Calculated properties

SbSeCl [#186], ultrathin sheet, 2 ML by r²SCAN+D3(BJ) => cleavage energy 0.30 J/m²
ZrBrCl [#160], ultrathin sheet, 1-layer slab by BEEF-vdW => cleavage energy 0.22 J/m²
1T-TiS2, ultrathin sheet, 2 ML by r²SCAN+D3(BJ) => cleavage energy 0.44 J/m²
Sn2S3Te [C2/m], sheet, 2 layers by r²SCAN+D3(BJ) => cleavage energy 0.30 J/m²